Compound & Symmetry & Theory & Calculated fundamental gap from G0W0 without electron–hole interaction [eV] \\
\hline
α-BBO & - & G₀W₀@r²SCAN, before the exciton & 7.49 \\
tetragonal InAgRb$_{2}$Br$_{6}$ & No. 87 & G₀W₀@r²SCAN, before the exciton & 2.27 \\
trigonal MgBaAsH & No. 156 & G₀W₀@r²SCAN, before the exciton & 2.93 \\
monoclinic zinc imide & No. 9 & G₀W₀@r²SCAN, before the exciton & 2.51 \\
monoclinic KSeH & No. 11 & G₀W₀@r²SCAN, before the exciton & 5.20 \\
orthorhombic CdBaS$_{2}$ & No. 62 & G₀W₀@r²SCAN, before the exciton & 3.02 \\
monoclinic rubidium molybdate & - & G₀W₀@r²SCAN, before the exciton & 7.46 \\
monoclinic ordered Sr$_{0.25}$Ca$_{0.75}$B$_{4}$O$_{7}$ & No. 6 & G₀W₀@r²SCAN, before the exciton & 10.70 \\
rhombohedral KCs$_{2}$BP$_{2}$ & No. 166 & G₀W₀@r²SCAN, before the exciton & 3.04 \\
tetragonal MgBaPH & No. 129 & G₀W₀@r²SCAN, before the exciton & 2.72 \\
orthorhombic SrB$_{2}$O$_{3}$F$_{2}$ & No. 19 & G₀W₀@r²SCAN, before the exciton & 10.86 \\
orthorhombic rubidium perchlorate & - & G₀W₀@r²SCAN, before the exciton & 9.99 \\